| crystal | symmetry | theory | result |
|---|---|---|---|
| HfZr2Si3N8 | Pm, no. 6 | DFT (PBEsol) | ρ_calc 5.060 g/cm3; mean nearest-neighbor separation 1.839 Å; lattice parameter along the a axis 7.854 Å; b 3.176 Å; c 7.976 Å; β (conventional cell) 113.2 ° |
| Cs2PbCdBr3Cl3 | Cmmm, no. 65 | DFT (PBE) | ρ_calc 4.221 g/cm3; mean nearest-neighbor separation 2.997 Å; lattice parameter along the a axis 10.94 Å; b 11.54 Å; c 5.803 Å; mean interatomic distance between chlorine and its 2 nearest neighbouring atoms 2.791 Å |
| ordered MgSe0.75Te0.25 | Cm, no. 8 | DFT (LDA) | ρ_calc 3.542 g/cm3; mean nearest-neighbor separation 2.574 Å; mean interatomic distance between magnesium and its 4 nearest neighbouring atoms 2.603 Å |
| KBiO3 | R-3, no. 148 | DFT (PBE) | ρ_calc 5.474 g/cm3; mean nearest-neighbor separation 2.251 Å; lattice parameter along the a axis 5.788 Å; c 18.57 Å; mean interatomic distance between bismuth and its 6 nearest neighbouring atoms 2.162 Å |
| Ag5Al | P2/m, no. 10 | DFT (PBE) | ρ_calc 8.986 g/cm3; mean nearest-neighbor separation 2.842 Å; lattice parameter along the a axis 5.020 Å; b 2.943 Å; c 7.086 Å; β (conventional cell) 91.36 ° |
| Ru2CoCuAl8 | P4/mmm | DFT (PBE) | ρ_calc 4.545 g/cm3; mean nearest-neighbor separation 2.480 Å; lattice parameter along the a axis 6.002 Å; c 5.481 Å; mean interatomic distance between copper and its 10 nearest neighbouring atoms 2.624 Å; mean interatomic distance between cobalt and its 10 nearest neighbouring atoms 2.514 Å |
| CsNaPdI2Br4 | I-4m2, no. 119 | DFT (r2SCAN) | ρ_calc 4.427 g/cm3; mean nearest-neighbor separation 2.836 Å; lattice parameter along the a axis 8.400 Å; c 8.885 Å; mean interatomic distance between cesium and its 8 nearest neighbouring atoms 3.744 Å; mean interatomic distance between sodium and its 8 nearest neighbouring atoms 3.744 Å |
| Pd2Ni5IrSi8 | Cm, no. 8 | DFT (PBEsol) | ρ_calc 7.455 g/cm3; mean nearest-neighbor separation 2.312 Å; lattice parameter along the a axis 10.56 Å; b 6.705 Å; c 7.824 Å; β (conventional cell) 132.1 ° |